DFT results

| Compound | Symmetry | Case | Functional | Remark | Result |
|---|---|---|---|---|---|
| Pt2PdB | Cmcm | (100) surface, 6.7 Å film | HSE | doubtful: it includes the strain energy of another functional's geometry | specific surface energy 1.48 J m⁻² |
| monoclinic BaCuAgO2 | C2/c | - | GGA-PBEsol | - | cell volume per atom 17.2 Å3/atom |
| triclinic LiZnBO3 | P-1 | point defect Li_i⁰, 48-atom cell, chemical potentials of the pure elements | AM05 | doubtful: it includes the strain energy of another functional's geometry | formation energy E_f 0.90 eV |
| trigonal Nb2Pt3S8Se2 | P-3m1 | point defect S_Nb⁰, 45-atom cell, chemical potentials of the pure elements | optB88-vdW | doubtful: it includes the strain energy of another functional's geometry | formation energy E_f 3.92 eV |
| Ra2SrPo3 | P-3m1 | - | HSE | doubtful: it includes the strain energy of another functional's geometry | formation energy from the elements -1.69 eV per atom |
| orthorhombic La2Zn3Ga4Sn | C222 | point defect Lu_La, 1 out of 6 | r²SCAN | - | a-axis length 6.161 Å; lattice constant b 6.178 Å; unit-cell parameter c 10.69 Å; average nearest-neighbor distance at the 17-coordinate dopant site 3.383 Å; ΔV/V (per-atom volumes) -1.335 % |
| tetragonal SrPdAuSn2 | P4/nmm | (100) slab, thickness t = 4.7 Å | GGA-PBEsol | - | calculated band-gap energy 0.00 eV |
| Au5Ag4Ge | P4/mmm | - | GGA-PBEsol | - | incompressibility 138 GPa |
| tetragonal Mg4AgIn5 | P4/mmm | (110) slab, thickness t = 6.8 Å | r2SCAN+SOC | doubtful: it includes the strain energy of another functional's geometry | specific surface energy 0.64 J m⁻² |
| rhombohedral Al2PAs | R3m | - | GGA-PBEsol | - | calculated widest gap in the density of states around E_F 1.149 eV; calculated highest occupied to lowest unoccupied eigenvalue gap 1.149 eV |
| trigonal MgMn2O8 | P-3m1 | 2D sheet, layer number N = 1 | r2SCAN+rVV10 | - | ionization energy 8.72 eV |
| NiNb2S4Se2 | - | point defect Sb_S (next to 3 Nb) in a sheet, 1 out of 12 | r²SCAN | - | substitution energy E_sub 1.99 eV |